DFT results

Q: What does optB88-vdW//r²SCAN+rVV10 give for the reaction Mo(PhEt)2 → C16H19Mo* + H* (by C-H scission, with the H going to the surface's N; Mo(PhEt)2 = bis(ethylbenzene)molybdenum) on bare TiN(100) slab (A = 1.16 nm² per cell) (remark: r2SCAN+rVV10 missed its lab check on barriers; a structure isn't fully relaxed; crowded by its periodic images)?
A: The TS energy relative to separated reactants is -0.07 eV.